* Sc$_3$IrSi$_3$ (C2/m, monoclinic): DFT-r2SCAN density 5.61 g/cm³, energy above competing phases 37 meV/atom, cohesive energy 5.75 eV/atom, states at Fermi level 0.45 per eV per atom